Simulation summary

Task: estimate the ωB97M-V//ωB97X-D3(BJ) result for the splitting of the free ZnCl⁺ molecular ion into a singly charged zinc cation and a neutral chlorine atom (remark: not checked against measurements).
Answer: reaction energy for dissociation at 0 K 2.68 eV

Task: estimate the ωB97M-V//ωB97X-D3(BJ) result for the gas-phase dissociation NsBu2⁻ → CH3CH2CH(CH3)N + CH3CHCH2CH3⁻ (parent molecule: di-sec-butylaminyl radical) (remark: not checked against measurements).
Answer: reaction energy for dissociation at 0 K 4.17 eV

Q: What does ωB97M-V//ωB97X-D3(BJ) give for the gas-phase dissociation ZrMeF⁻ → ZrF + CH3⁻ (remark: not checked against measurements; a ground state's spin is unsure)?
A: The reaction energy for dissociation at 0 K is 3.73 eV.

Task: estimate the ωB97M-V//ωB97X-D3(BJ) result for the gas-phase dissociation GeEtCl⁻ → GeEt + Cl⁻ (remark: not checked against measurements).
Answer: reaction energy for dissociation at 0 K 1.62 eV